Q: What does r2SCAN and r2SCAN+rVV10 give for BaCu2SnSeS3 [P1]?
A: The refractive index n for polarisation along θ = 69° from z, φ = −80° from x is 2.338, the refractive index n for polarisation along θ = 64° from z, φ = 180° from x is 2.702 and the refractive index n for polarisation along θ = 34° from z, φ = 44° from x is 2.890.